Calculated properties

* BiKSSe (11-20) (R3m), 10.4-Å-thick slab: r2SCAN+rVV10 calculated minimum direct band gap 1.589 eV
* Y2CuTe (Cmcm), (110) surface, 7.9 Å film: DFT (LDA) (remark: doubtful: it includes the strain energy of another functional's geometry) surface energy γ 1.21 J m⁻²
* BiIn₃Te₄ (Pmmn), point defect Mg_{In} (site 2 of 2), substituted fraction x = 1/12: HISS density of states within about 0.4 eV of the Fermi energy 0.354 states/eV per atom
* ZrCrB (P4/nmm), neutral B interstitial, 24-atom cell: DFT-HSE06 density of states within about 0.4 eV of the Fermi energy 0.331 states/eV per atom
* Ca₂Mg₆Y (P6/mmm), neutral point defect Ca_{Mg}, 27-atom supercell, referenced to the pure elements: rVV10 (remark: doubtful: it includes the strain energy of another functional's geometry) energy of formation 0.40 eV
* AlPd₉Zr₂ (P4/mmm), point defect Ta_{Zr}, substituted fraction x = 1/4: PET-OMAD-S (machine-learned potential) ΔE_sub 1.29 eV
* Al₃AsB₂P₄ (010) (Cm), 7.1-Å-thick slab: DFT-PBEsol surface energy γ 0.92 J m⁻²
* N₆Ta₃TiW₂ (P3m1), point defect P_{N} (site 4 of 6), with 16.7% phosphorus: LDA (VWN) density of states within about 0.4 eV of the Fermi energy 0.391 states/eV per atom, cell spin magnetic moment 0.000 μ_B, largest atomic spin magnetic moment 0.000 μ_B
* AlGa₆InSe₂Te₆ (Cm): rev-vdW-DF2 In–neighbour distance averaged over the 4 closest atoms 2.695 angstrom, Al–neighbour distance averaged over the 4 closest atoms 2.504 angstrom
* CoCu₈ (I4/mmm): DFT-PBEsol minimum optical phonon frequency ω_min at the Γ point (imaginary modes negative) 153.7 cm⁻¹
* Ba₃MgNbO₉Ta (P3m1), neutral point defect V_{O} (next to 1 Mg and 1 Ta), 30-atom supercell, referenced to the pure elements: r2SCAN+D3(BJ) (remark: doubtful: it includes the strain energy of another functional's geometry) energy of formation 6.94 eV
* EuGa (001) (C2/m), 5.2-Å-thick slab: PET-OMat-S (machine-learned potential) surface energy γ 0.48 J m⁻²
* Br₆Cs₂NaTi (110) (Fm-3m), 15.4-Å-thick slab: DFT-PBEsol net spin moment 0.10 μ_B/atom
* AlSiTa₄ (P4/mcc), point defect W_{Ta}, substituted fraction x = 1/16: DFT-r2SCAN lattice constant a 6.231 angstrom, c-axis length 5.083 angstrom, average bond length at the dopant site (5 nearest neighbors) 2.661 angstrom, change in cell volume per atom -0.681 %
* La₂RhSe (11-20) (R-3m), 8.2-Å-thick slab: DFT-HSE06 calculated Eg 0.00 eV
* O₈Sb₂SrZr (Cmmm): SevenNet-l3i5+D3(BJ) (machine-learned potential) polycrystalline shear modulus in the Voigt-Reuss-Hill approximation 67.97 GPa, isotropic Young's modulus in the Voigt–Reuss–Hill (VRH) scheme 178.0 GPa, Γ-point frequency of the computational cell's topmost phonon branch 758.0 cm⁻¹, Poisson's ratio (Voigt–Reuss–Hill average) 0.309, vL (polycrystal) 6.623 km/s, shear sound speed (polycrystalline) 3.480 km/s